DFT results

compound, space group, system, functional, atomic volume [A^3/atom]
CaZnSi, P6₃/mmc, under biaxial strain of -2.25% in the (0001) plane, PET-OMAD-S (machine-learned potential), 19.9